First-principles data

crystal	space group	case	method	result
AlTiO2(AsO4)	C2	-	HSE06	enthalpy of formation -2.41 eV atom⁻¹
NbZn2Al	P4/mmm	-	r2SCAN	density 6.92 g cm⁻³; decomposition energy ΔE_d (compound minus competing phases) -27 meV per atom; cohesive energy per atom 3.57 eV atom⁻¹; total density of states (TDOS) at E_F 0.21 per eV per atom
TaIr2(012) slab	Pnma	-	r2SCAN	γ_surf 2.88 J/m^2
KMg2V4Si8O24	P2/m	neutral vacancy on the O sublattice	r2SCAN	change in net magnetic moment per vacancy 1.56 Bohr magnetons
ScPt7	I4/mmm	-	r2SCAN	enthalpy of formation -0.57 eV atom⁻¹
Zr2SiAs3	P-4m2	-	r2SCAN	volume per atom 18.6 Å³/atom
Bi2Se2S	Pnma	-	r2SCAN+rVV10	shallow-acceptor binding energy (hydrogenic effective-mass model) 3.8 meV; acceptor Bohr radius 33.2 Å; hydrogenic donor binding energy 3.0 meV; a_B* of a hydrogen-like donor 34.9 Å; effective static dielectric constant seen by a point charge 60.1
AcAl3(150) slab	Cmcm	-	r2SCAN	γ_surf 0.99 J/m^2